Q: What does HSE12 give for orthorhombic PbBF5 (Pmn21, no. 31)?
A: The strong optical absorption onset E_onset at 10 μm⁻¹ is 7.605 eV, the optical reflectivity at a wavelength of 589 nm is 5.072 %, the n(589 nm) is 1.581, the absorption index k at 589 nm is 0.000, the n(193 nm) is 1.816 and the absorption index k at 193 nm is 0.000.

Q: What does SCAN give for Pd2AuTl (Fm-3m)?
A: The density of electronic states g(E) within roughly 0.4 eV on either side of the Fermi level is 0.407 states/eV per atom.